Computed values

unsupported (001) nanosheet comprising 6 cationic layers of antipolar Pbca-Hf0.5Zr0.5O2, hkl for a 10.0 × 5.2 × 5.1 Å cell, Hf/Zr planes alternating, 2 × (O → NH) per face per 53 Å²
functional: r²SCAN+rVV10
remark: not checked against measurements
average bond length of surface NH2 bridging 2 metal atoms: 2.25 Å
mean Bader charge of surface μ_2-NH2: -0.59 e
average bond length of 2-fold coordinated surface O: 2.00 Å
average Bader charge on surface O atoms bonded to 2 cations: -1.25 e
average bond length of 3-fold coordinated surface O: 2.15 Å
average Bader charge on surface O atoms bonded to 3 cations: -1.35 e

initially bare InP(110), after adsorbing 0.7 O per nm², reaction H2O(g) → O(surface) + H2(g), 1.47 nm² cell
functional: r²SCAN+rVV10
remark: this method missed its lab check on metals; this coverage is unstable against its neighbours, or a lower structure was missed
mean reaction energy between zero coverage and this coverage: 0.78 eV

gas-phase reaction of Ru(C6H6) with GeH4 giving the oxidative-addition product RuH(C6H6)(GeH3)
functional: ωB97M-V//ωB97X-D3(BJ) (ωB97X-V for some structures)
remark: this method missed its lab check on transition metals' reaction enthalpies
ΔrH(298 K): -170.6 kJ mol⁻¹
ΔG of reaction at 100 °C and 1 bar: -119.9 kJ mol⁻¹
ΔG of reaction at 200 °C and 1 bar: -105.7 kJ mol⁻¹
ΔG of reaction at 300 °C and 1 bar: -91.5 kJ mol⁻¹
ΔG of reaction at 400 °C and 1 bar: -77.5 kJ mol⁻¹

amorphous In-Ga oxide (In:Ga = 1:5), O atom (bonded to 3 Ga; to 1 In and 3 Ga without the defect; 2.58 Å from the defect) at interstitial H (charge -1; as a hydroxyl; nearest metals Ga at 2.3 Å, Ga at 2.6 Å, In at 2.7 Å, Ga at 2.8 Å and Ga at 3.1 Å)
functional: HSE06 on r²SCAN geometries
remark: such values missed their lab check; a learned potential made the glass; metals trap two of the electrons, and in HSE06 such forms are almost never as stable as charge +1
¹⁷O quadrupole coupling constant (C_Q): 5.09 MHz

transition state of the gas-phase protolysis Al(CH3CH(CH3)O)(CH3)2 + HI → Al(CH3CH(CH3)O)(CH3)I + CH4, via the spin-singlet route
functional: ωB97X-D3(BJ)
length of the developing hydrogen–carbon bond: 1.70 Å
H–C Mayer bond order (forming bond): 0.17

bare monoclinic HfO2(001), O atom (bonded to C, and to 2 Hf of the surface) of intact adsorbed CO2, coverage 0.95 per nm²
functional: HSE06 ΔSCF on r²SCAN+rVV10 geometries
remark: its lab check passed, but had no case like this; the surface is metastable, as it has a lower form
O 1s binding energy (referenced to the vacuum level of the adsorbate-free surface, calibrated to one measured line): 538.49 eV
O 1s chemical shift referenced to the substrate's own O 1s line: 2.45 eV

Ta(CH3)F4···In(CH3)2F product complex formed by gas-phase ligand exchange between TaF5 and In(CH3)3, singlet state
functional: ωB97X-D3(BJ)
r_Ta–F (bond cleaved in the reaction): 2.08 Å
tantalum-fluorine bond order from Mayer analysis for the bond that the reaction breaks: 0.52
r_In–C (bond cleaved in the reaction): 4.97 Å
indium-carbon bond order from Mayer analysis for the bond that the reaction breaks: 0.00
r(Ta–C) for the bond made in the reaction: 2.15 Å
Mayer bond order for the tantalum–carbon bond established in the course of the reaction: 1.09

zinc-blende ZnS in F-43m, Ni on Zn's site, in its lowest form at each charge
functional: HSE06
remark: not checked against measurements
relaxation volume at charge -1, Fermi level at the top of the valence band: -4.4 Å³
relaxation volume for q = -1, EF at the CBM: -14.5 Å³
formation energy shift per percent of tensile biaxial (001) strain, q = -1, at EF = EV: 17 meV/%
strain derivative of the defect formation energy for uniaxial stress along [110] (tensile strain positive), charge state -1, EF at the VBM, minimum over defect orientations: 3 meV/%
formation energy change per unit tensile strain under [110] uniaxial stress, highest value over orientations, q = -1, EF at the valence band maximum: 14 meV/%

Sn/Zr(0001) (single adatom)
functional: PBEsol
closest Zr separation at the energetically most favourable adsorption site: 2.92 Å
adatom height at the lowest-energy site, relative to the outermost atom of the clean surface: 2.27 Å
Hirshfeld spin moment (absolute value) of the adsorbed atom at its global-minimum adsorption site: 0.00 μ_B

SiF3* → SiF2* + F* on Pt(111)
functional: r²SCAN+rVV10//rev-vdW-DF2
remark: not checked against measurements
energy change of the surface reaction, each species adsorbed on its own: 1.50 eV

amorphous oxide of In and Zn in the atomic ratio 1:2, O atom (bonded to 1 In and 3 Zn; 2.65 Å from the defect) at an O vacancy (charge +2; the missing O was bonded to 1 In and 3 Zn; nearest metals Zn at 2.0 Å, Zn at 2.1 Å, Zn at 2.5 Å, In at 2.8 Å and In at 2.9 Å)
functional: r2SCAN
remark: such values missed their lab check; a learned potential made the glass; includes a lasting rearrangement of the glass
¹⁷O quadrupole coupling constant (C_Q): 4.02 MHz
asymmetry ηQ of the quadrupole coupling tensor: 0.44

ferroelectric orthorhombic (Pca2_1) Hf0.5Zr0.5O2 with 3.12% uncompensated oxygen vacancies (per O site), film constrained in plane to the (111) net of the polar phase, biaxially strained by 0%, own lowest-energy orientation, alloy modeled by one Hf16Zr16O62 SQS
functional: r²SCAN+rVV10
ECN(Hf): 6.7
average bond length of Hf: 2.133 Å
ECN(Zr): 6.4
average bond length of Zr: 2.140 Å
ECN(O): 3.4
average bond length of O: 2.135 Å